DFT results

Within rev-vdW-DF2, adsorbed SiH3CH3 on tetragonal MoSi2(112) (Si termination, 16.9 F/nm² preadsorbed) (1.24 nm² cell) (remark: the surface itself rearranges; the layer has a lower arrangement that the search missed; may include a further rebuilding of the surface) is found to have a sum of net atomic Bader charges over the adsorbate of 0.02 e, a work-function difference between the surface with and without the adsorbate of 0.03 eV and a highest adsorbate normal-mode frequency (harmonic approximation) of 3040 cm-1. Within rev-vdW-DF2, O-precovered Ir(111) (9.7 O per nm²) with adsorbed N2 (1.03 nm² cell) (remark: the search may have missed a lower arrangement of the layer) is found to have a sum of net atomic Bader charges over the adsorbate of 0.00 e, a work-function difference between the surface with and without the adsorbate of -0.03 eV and a highest adsorbate normal-mode frequency (harmonic approximation) of 2349 cm-1. H2 on the Si-precovered (12.1 atoms nm⁻²), Si-terminated tetragonal WSi2(112) surface (1.24 nm² cell) was studied in rev-vdW-DF2, where its sum of net atomic Bader charges over the adsorbate equals -0.01 e, its work-function difference between the surface with and without the adsorbate equals -0.02 eV and its highest adsorbate normal-mode frequency (harmonic approximation) equals 4264 cm-1. Within rev-vdW-DF2, MoF3(ads) on Mo3Si(110) with Si termination and a precoverage of 17.7 Si/nm² (1.35 nm² cell) (remark: an adsorbed state may be short-lived; the search may have missed a lower arrangement of the layer) is found to have a sum of net atomic Bader charges over the adsorbate of -0.88 e, a work-function difference between the surface with and without the adsorbate of 0.56 eV and a highest adsorbate normal-mode frequency (harmonic approximation) of 614 cm-1. adsorbed 1,3-cyclohexadiene on Mo(110) at a C6H6 precoverage of 1.7 nm⁻² (1.75 nm² cell, chd: 1,3-cyclohexadiene) was studied in rev-vdW-DF2, where its sum of net atomic Bader charges over the adsorbate equals -1.10 e, its work-function difference between the surface with and without the adsorbate equals -0.26 eV and its highest adsorbate normal-mode frequency (harmonic approximation) equals 2951 cm-1. Within rev-vdW-DF2, CF3C(O)CCO adsorbed on the Rh(100) surface is found to have a sum of net atomic Bader charges over the adsorbate of -0.92 e, an adsorbate-induced work function change, one adsorbate per 1.16 nm² of 0.56 eV and a highest adsorbate normal-mode frequency (harmonic approximation) of 1619 cm-1. CH2CH2I adsorbed on Ru(0001) precovered with 2.9 tmm per nm² (1.02 nm² cell, tmm: trimethylenemethane) was studied in rev-vdW-DF2 (remark: an adsorbed state may be short-lived), where its sum of net atomic Bader charges over the adsorbate equals -0.42 e, its work-function difference between the surface with and without the adsorbate equals 0.53 eV and its highest adsorbate normal-mode frequency (harmonic approximation) equals 3116 cm-1.